Computed values

formula & symmetry & system & theory & remark & surface energy γ [J/m^2] \\
\hline
Rb$_2$PdO$_2$ & Cmc2$_1$, No. 36 & (010) face, 5.6 Å film & HSE06 & - & 0.35 \\
TaVB$_3$ & Cmcm, No. 63 & (001) face, 6.1 Å film & PET-MAD-S 1.6 (machine-learned potential) & - & 3.38 \\
SrMgZn$_2$F$_8$ & Cmmm, No. 65 & (010) face, 7.0 Å film & vdW-DF & doubtful: it includes the strain energy of another functional's geometry & 0.52 \\
Mn$_2$CuAs$_2$O$_8$ & P$\bar{1}$, No. 2 & (001) face, 6.2 Å film & HSE12 & doubtful: it includes the strain energy of another functional's geometry & 0.33 \\
BaSn$_2$Te$_3$ & P$\bar{1}$, No. 2 & (010) face, 14.0 Å film & PET-OMAD-S (machine-learned potential) & - & 0.28 \\
Sc$_4$In$_2$O & I4/mmm, No. 139 & (001) face, 7.5 Å film & WC & doubtful: it includes the strain energy of another functional's geometry & 0.78 \\
RbCl$_2$F & P4/mmm, No. 123 & (110) face, 16.8 Å film & HSE06 & - & 0.09 \\
germanium ditelluride & I$\bar{4}$2d, No. 122 & (110) face, 6.2 Å film & PBEsol & - & 0.24 \\
MnRh$_5$In$_4$ & P4/mmm, No. 123 & (110) face, 8.9 Å film & PBEsol & - & 1.48 \\
Pd$_2$Ag$_2$Al & I4/mmm, No. 139 & (110) face, 8.2 Å film & EAM (force field) & - & 1.22 \\
SrCa$_2$Zn$_2$Si$_2$ & R$\bar{3}$m, No. 166 & (11$\bar{2}$0) face, 4.2 Å film & HSE06 & doubtful: it includes the strain energy of another functional's geometry & 0.85 \\
Pd2SnSe3 & P-3m1 & (0001) surface, 15.0 Å film & HSE06 & doubtful: it includes the strain energy of another functional's geometry & 0.23 \\
CaY3 & P63/mmc & (0001) surface, 11.4 Å film & r²SCAN & - & 0.93 \\
TaW & Fd-3m & (110) surface, 4.5 Å film & PET-OMat-S (machine-learned potential) & - & 2.59 \\
aluminum arsenate & Cmmm, No. 65 & (100) face, 6.0 Å film & r²SCAN+rVV10 & - & 2.47 \\
Ag$_2$BiSbSe$_4$ & Imma, No. 74 & (110) face, 5.7 Å film & PBEsol & - & 0.25 \\
La$_5$Cu$_4$Zn & P4/mmm, No. 123 & (101) face, 10.6 Å film & PBEsol & - & 1.12 \\
Cs$_2$MgBr$_4$ & I4/mmm, No. 139 & (100) face, 5.4 Å film & r²SCAN & - & 0.15 \\
IrGaAl$_4$ & I4$_1$/amd, No. 141 & (010) face, 10.5 Å film & r²SCAN+rVV10+SOC & doubtful: it includes the strain energy of another functional's geometry & 1.60 \\
KScSeTe & R3m, No. 160 & (11$\bar{2}$0) face, 8.2 Å film & HSE03 & doubtful: it includes the strain energy of another functional's geometry & 0.39 \\
SrZrO3 & C2/c & (001) surface, 11.1 Å film & r²SCAN & - & 1.06 \\
Rh$_3$GeBi$_2$ & Cmc2$_1$, No. 36 & (100) face, 5.8 Å film & rev-vdW-DF2 & doubtful: it includes the strain energy of another functional's geometry & 0.82 \\
VHfTaO$_6$ & P4$_2$nm, No. 102 & (100) face, 4.7 Å film & HSE06 & - & 1.21 \\
KTlCl$_2$ & R3m, No. 160 & (11$\bar{2}$0) face, 6.5 Å film & HSE06 & - & 0.16 \\